Simulation summary

Q: What does HSE06 ΔSCF give for a Si atom (bonded to 4 Si at 2.35 to 2.42 Å; 1.3 Å from the defect's centre; 0.5 Å into the Si from the interface) at an O vacancy (charge 0; 0.6 Å into the amorphous SiO2 from the interface) in a stack of SiO2-covered Si(110) (remark: atoms' shifts narrowly missed their lab check; one small model of the interface; the frozen core made Si's shifts 12% too large in test molecules)?
A: The Si 2p core-level shift relative to the same atom in the defect-free structure is -0.66 eV.

Q: What does PBEsol ΔSCF on r²SCAN geometries give for S on Si's site next to S on Si's site in diamond cubic Si (Fd-3m) (charge 0, atom: Si with 1 S at 2.30 Å and 3 Si at 2.33 to 2.35 Å, 2.3 Å from the defect) (remark: such values missed their lab check; one k-point can split like atoms by about 0.3 eV; the frozen core may make Si's shifts 10 to 20% too large; less sure, as charge may have moved towards the hole)?
A: The Si 2p core-level shift relative to the perfect crystal is 0.37 eV.